## SnSSe in Cm, No. 8, arsenic-for-selenium substitution (AsSe) (site 3 of 3), 12.5% As-doped
PBE results
computed gap between filled and empty levels: 0.000 eV

## Cd2Zn5O7 in R3m
LDA results
computed gap between filled and empty levels: 0.000 eV